Simulation summary

| Crystal | Space group | Method | Result |
|---|---|---|---|
| tetragonal intermetallic W2Ir9Pt | No. 123 | r²SCAN | average QTAIM atomic volume of W 11.7 Å^3; average QTAIM atomic volume of Ir 15.0 Å^3; average QTAIM atomic volume of Pt 15.2 Å^3 |
| orthorhombic Gd2UN4 (gadolinium uranium nitride) | No. 55 | r²SCAN | average QTAIM atomic volume of Gd 15.2 Å^3; average QTAIM atomic volume of U 15.0 Å^3; average QTAIM atomic volume of N 14.1 Å^3 |
| monoclinic Na3Y2ScS6 (sodium yttrium scandium sulfide) | No. 12 | r²SCAN | average QTAIM atomic volume of Na 9.2 Å^3; average QTAIM atomic volume of Y 14.2 Å^3; average QTAIM atomic volume of Sc 10.3 Å^3; average QTAIM atomic volume of S 32.6 Å^3 |
| Ba2CuN2 | I4/mmm | r²SCAN | average QTAIM atomic volume of Ba 26.1 Å^3; average QTAIM atomic volume of Cu 20.0 Å^3; average QTAIM atomic volume of N 17.7 Å^3 |